Computed values

[r2SCAN meta-GGA] Mg4HfAg5 (110) surface (P4/mmm, No. 123), 9.0 Å film: E_surf = 1.10 J/m²
[r²SCAN+rVV10] CoPtNi3Al3 (P4mm), neutral Ni-on-Co antisite, 32-atom cell, from the pure elements: E_f = -0.19 eV
[HSE12] Al5PAsSb3 (010) surface (Imm2, No. 44), 8.4 Å film: ionization potential (IP) = 5.38 eV
[DFT (PBEsol)] SnGe4SiN8 (I-4, No. 82), aluminum on the germanium site, 1 in 8: substitution energy E_sub = -1.26 eV
[HSE06 hybrid DFT] IrRhNiAl3 (P3m1, No. 156): density of electronic states g(E) within roughly 0.4 eV on either side of the Fermi level = 0.390 states/eV per atom
[mBEEF] Rb2WClI3Br2 (Cm, No. 8): average volume per atom = 38.4 Å³/atom
[HISS] GdPtSi (110) surface (I41md, No. 109), 7.2 Å film: magnetization M = 2.44 Bohr magnetons per atom
[r²SCAN+rVV10] YScRuAg (110) surface (P4mm, No. 99), 9.3 Å film (remark: doubtful): density of electronic states g(E) within roughly 0.2 eV on either side of the Fermi level = 0.689 states/eV per atom
[DFT (PBEsol)] V2AlC MAX phase (P63/mmc), Pd substituting for Al, 1 in 8: substitution energy E_sub = 0.22 eV
[DFT-LDA] La3Rh2 (R-3), neutral La vacancy (14-fold site), 30-atom cell, Rh-rich (remark: doubtful: it includes the strain energy of another functional's geometry): E_f = 0.36 eV
[r²SCAN+SOC] Ba2Ti2O5 (P4/mmm, No. 123), neutral interstitial helium, 36-atom cell: density of electronic states g(E) within roughly 0.4 eV on either side of the Fermi level = 0.363 states/eV per atom
[HSE06 hybrid DFT] AlTa2W5 (Pm, No. 6): theoretical band gap = 0.00 eV